r2SCAN+rVV10 gives the band of the antisymmetric deformation of CH3 bonded to Si (6 modes per cell) at the reacting site after the step SiMe3(NMe2) → SiMe3* + NMe2* on α-quartz SiO2(0001), bare and siloxane-reconstructed (1.4 nm² surface cell) (remark: such values missed their lab check in r2SCAN+rVV10; the product may have lower forms) an intensity-weighted mean harmonic frequency of 1449 cm-1 and an ω_harm (D in place of H) of 1044 cm-1. DD-PBE0 on HSE06 geometries predicts that a pair made of an interstitial hydrogen atom and calcium at the aluminum position (H_i–Ca_Al) in AlN (charge -1, spin 1/2, about Cs symmetry, nucleus: Al with 4 N at 1.85 to 1.94 Å and 1 H at 2.00 Å, 2.0 Å from the atom with the most spin, mean of 2 alike) (remark: this charge is never the stable one; the isotropic part lacks core polarization) has an isotropic component of the aluminum-27 hyperfine interaction of -9.54 MHz and a ²⁷Al anisotropic hyperfine constant b (A∥ = a + 2b) of 0.96 MHz. transition-state theory on r2SCAN+rVV10 predicts that the reaction AsH2C(CH3)3(g) → AsHC(CH3)3* + H* (dissociative adsorption; AsHC(CH3)3 goes to the Ga atom and H to the As atom) at two bonded surface atoms (bare Ga and bare As) on clean (110) surface of GaAs (1.35 nm² supercell) (remark: this method missed its lab check on barriers) has a log10(k/s⁻¹) from the adsorbed state at 400 °C of 4.5, a log10(k/s⁻¹) from the adsorbed state at 550 °C of 6.0 and a log10(k/s⁻¹) from the adsorbed state at 700 °C of 7.1. PBEsol on HSE06 geometries predicts that a pair made of an interstitial lithium atom and yttrium at the hafnium position (Li_i–Y_Hf) in baddeleyite-type HfO2 (charge -1, spin 1/2, about C1 symmetry, nucleus: Hf with 7 O at 2.06 to 2.27 Å and 1 Li at 2.44 Å, with the most spin) (remark: hardly checked against measurements for such a metal; this charge is never the stable one; the orbital term is left out, and may be large; the isotropic part lacks core polarization) has a Hf-177 isotropic HFCC of 10.6 MHz and a dipolar ¹⁷⁷Hf hyperfine coupling constant T (A∥ = a_iso + 2T) of 7.09 MHz. r2SCAN on HSE06 geometries predicts that the beryllium–vacancy pair (V_C–Be_C) in C [No. 227] (charge -3, spin 1/2, about Cs symmetry, nucleus: C with 3 C at 1.49 to 1.52 Å, 2.68 Å from the atom with the most spin) has a net spin within the atom's Voronoi cell of 0.002 electrons. r²SCAN predicts that interstitial H near the interface of amorphous La2O3 on amorphous HfO2 (6.3 Å into the amorphous La2O3 from interface 2, bonded to 1 O at charge +1, bonded to 4 La at charge -1) (remark: one site in one model; its depth differs with its charge; the same calculation in HSE06 missed its lab check) has a thermodynamic transition level ε(+1/-1) relative to the valence band maximum of amorphous La2O3 of 2.39 eV. harmonic transition-state theory on rev-vdW-DF2 gives the Ru(acac)2(CO)2* → Ru(CH3C(O)CHC(CH2)O)(acac)(CO)2* + H* step on ruthenium (0001) bearing 13.2 adsorbed Al atoms per nm² (1.59 nm² cell, acac: acetylacetonate) (remark: this method missed its lab check on clean surfaces' barriers; the surface itself rearranges; the search may have missed a lower arrangement of the layer; may be too fast, as any rise to the separated fragments isn't counted) a log10 kf(200 °C) in s⁻¹ of -0.6, a log10 kf(300 °C) in s⁻¹ of 1.9, a log10 kf(400 °C) in s⁻¹ of 3.7 and a log10 of the reactive uptake coefficient per gas-surface collision at T = 300 °C of 0.0. r2SCAN on HSE06 geometries predicts that a pair made of lanthanum at the zirconium position and aluminum at the zirconium position (La_Zr–Al_Zr) in HfO4Zr [No. 7] (polar orthorhombic phase, Hf and Zr in alternate (001) planes, charge -1, spin 1/2, about C1 symmetry, nucleus: Al with 4 O at 1.82 to 1.87 Å, part of the defect, 2.82 Å from the atom with the most spin) (remark: this charge is never the stable one; the isotropic part lacks core polarization) has an isotropic component of the aluminum-27 hyperfine interaction of -11.5 MHz and a ²⁷Al anisotropic hyperfine constant b (A∥ = a + 2b) of 0.70 MHz. PBE0-D3(BJ)/SMD//B3LYP-D4 gives the aqueous oxidation of the Si-As bond of SiF3-AsH2 (a cluster model of arsenic-doped silicon) by HO2⁻ (3 additional explicit water molecules, 1 M etchant, stepwise oxidation) (remark: this method missed its lab check; no saddle was found, so a constrained structure stands in for it; in ωB97M-V/SMD it lies below a neighboring minimum, so is no barrier from that side) a Gibbs energy of activation Δ‡G for TS1 measured from the isolated reactants (formation of the Si-O bond, 25 °C) of 25.4 kJ mol⁻¹. r²SCAN predicts that an extra Ru atom in hydrogenated amorphous silicon carbonitride (SiCN:H) with 21% H (charge 0, mean over cells' lowest sites) (remark: not checked against measurements; the glass is a bond-switching model; charge or spin leaves the guest in some cells; an electronic state is unsure; the guest binds to a flaw of the glass in some cells; the glass settled further in some cells) has an E_sol (ref. bulk Ru) of 0.11 eV. PBEsol predicts that the band of the O-H stretch of hydrogen-bonded OH bonded to Ga and In (one mode per cell) at the reacting site before the step O-MoO2Cl* + H2O → O-MoO2(OH)* + HCl (earlier: MoO2Cl2 binds at O-H and loses Cl as HCl) on amorphous InGaZnO4 surface with 6.9 OH groups per nm² (1.2 nm² surface cell) (remark: such values missed their lab check in r2SCAN+rVV10; one small patch, and a learned potential made the glass) has an ω_harm of 3109 cm-1. CCSD(T)//ωB97X-D3(BJ) gives the gas-phase dissociative ionization e⁻ + BMe2(CH2tBu) → BMe2⁺ + CH2tBu + 2 e⁻ (remark: not checked against measurements) a 0 K thermochemical limit for the reaction of 10.33 eV. r2SCAN on r2SCAN+rVV10 geometries gives an O atom (in O3Ru; bonded to Ru, and to 2 Al of the surface; one of 2 alike) of reacted RuO4 (split into O3Ru (on Al) and O (on Al)) on uncovered (111) face of aluminum (areal coverage of 0.91 per square nanometer) (remark: other products may be lower) an O Bader charge (ground state) of -1.51 e, a Bader charge of O with the core hole (hole charge included) of -0.96 e and a Bader electrons gained by the adsorbate upon core-hole creation (overestimates the charge transfer) of 0.56. harmonic transition-state theory on RPBE//rev-vdW-DF2 gives the reaction Si2Cl6* → SiCl2SiCl3* + Cl* on Si-terminated C54-TiSi2(111) precovered with 3.3 (Cp) per nm² (1.82 nm² cell) (remark: the barrier may be too high, as the path starts above the reactants' lowest state; the barrier may be too low, as DFT didn't follow the whole path; may be too fast, as any rise to the separated fragments isn't counted) a base-10 logarithm of the reaction probability per incident gas molecule at 300 °C, if not blocked by the layer of -26.8. rev-vdW-DF2 gives an ordered monolayer of the carboxylic acid C8H8O2 (R-COOH → RCOO* + ½ H2, R = benzyl) on clean Mo(110) single-crystal surface (coverage 4.77 molecules nm⁻², 2 per surface cell) (remark: a carboxylate has bent over, and binds through its carbon too) a mean count of surface attachment bonds of 6 per molecule, an average adsorbate–substrate bond length d(O–Mo) of 2.18 angstrom and an average adsorbate–substrate bond length d(C–Mo) of 2.44 angstrom. r2SCAN-D4//ωB97X-D3(BJ) predicts that gaseous W(CO)4(thf) (name: tetracarbonyl(tetrahydrofuran)tungsten) (remark: not checked against measurements) has a first vertical ionization energy of 7.36 eV, an adiabatic ionisation potential (AIP) of 7.22 eV, an EA (vertical) of 0.83 eV, an adiabatic electron affinity EA_ad of 1.28 eV and a vertical detachment energy of the anion of 1.64 eV. r2SCAN + one-dimensional multiphonon theory with HSE06 coupling predicts that interstitial O next to interstitial O in beta-Si3N4 [P63/m] (net spin 0 μB at charge 0 and 1 μB at charge -1, in a metastable form at charge 0) (remark: from an extrapolated curve; near or past the s-wave limit, so it only shows fast capture; such values missed their lab check badly, and real capture can be far faster) has a hole capture cross-section σp at 300 K via direct multiphonon emission, defect charge q = -1 before capture of 5e-14 cm². HSE06//r2SCAN+rVV10 predicts that initially bare α-Al2O3(1-102), after replacing 0.8 O per nm² by S (1.22 nm² cell) has a vacuum level shift relative to the unmodified surface, referenced to the electrostatic potential deep in the slab of 0.40 eV. HSE06 on r2SCAN geometries gives cubic BN (F-43m) with Se on 3.12% of the N sites (2.7×10²¹ cm⁻³) (periodic array of neutral dopants, at the undoped r2SCAN lattice, no spin-orbit coupling) (remark: this method missed its lab check) a theoretical electron-induced band gap change in the pristine host (jellium model, equal carrier density) of -0.117 eV, a conductivity effective mass of the undoped host with an equal electron concentration in jellium of 0.420 m_e and an unscreened Drude plasma energy with the dopants replaced by jellium at the same free-electron density of 2.95 eV. r²SCAN predicts that an O atom (bonded to 3 Ga; 3.34 Å from the defect) at an O vacancy (charge +2; the missing O was bonded to 2 Ga; nearest metals Ga at 2.5 Å, Ga at 2.9 Å, Ga at 3.2 Å, Ga at 3.4 Å and Ga at 3.6 Å) in amorphous Ga2O3 (a-Ga2O3) (remark: such values missed their lab check; a learned potential made the glass; includes a lasting rearrangement of the glass) has a ¹⁷O quadrupolar coupling constant C_Q of 5.72 MHz and an EFG tensor asymmetry of 0.31. LAK on r2SCAN geometries predicts that an O atom (bonded to 4 In; 3.91 Å from the defect) at an O vacancy holding one H (charge +1; as H on metal; the missing O was bonded to 3 In and 1 Ga; nearest metals In at 2.1 Å, Ga at 2.2 Å, In at 2.2 Å, In at 2.5 Å and In at 3.4 Å) in amorphous In-Ga-O with In:Ga = 3:1 (remark: such values missed their lab check; a learned potential made the glass) has a ¹⁷O quadrupolar coupling constant C_Q of -1.22 MHz. HISS predicts that C on Ga's site with added H near the interface of Al2O3 on GaN(0001) (in the GaN, 3.3 Å away from interface 1 with Al2O3, gallium face (0001)) (remark: one site in one model; shallow levels aren't counted; the passivant doesn't stay bonded at the defect; includes a wider rearrangement of the stack) has a thermodynamically stable charge state for EF at the GaN valence band maximum of 4 e and a q(EF = E_CBM), GaN of 0.00 e. ωB97M-V//ωB97X-D3(BJ) gives the reactant complex of the gas-phase abstraction Rh(Me-amd)(CO)2 + Cl → Rh(CH3NC(CH2)NCH3)(CO)2 + HCl (doublet; Me-amd: N,N'-dimethylacetamidinate) (remark: not checked against measurements) an enthalpy relative to the separated reactants at 298 K of -185.2 kJ mol⁻¹. HSE06 ΔSCF on r2SCAN geometries gives an In atom (neighbours O at 2.11, 2.14, 2.15, 2.27 and 2.35 Å; H at 1.93 Å; nearest metal In at 3.19 Å; 1.93 Å from the defect) at an O vacancy holding one H (charge +1; as H on metal; the missing O was bonded to 4 In; nearest metals In at 2.1 Å, In at 2.2 Å, In at 2.3 Å, In at 2.8 Å and In at 3.8 Å) in amorphous In-Ga-Zn-O (In:Ga:Zn = 4:1:1) (remark: not checked against measurements; a learned potential made the glass; without the cell's charged background, about 0.2 eV higher per unit of positive charge) an In 3d core-level shift (CLS) from the mean In binding energy in the pristine film of 0.20 eV.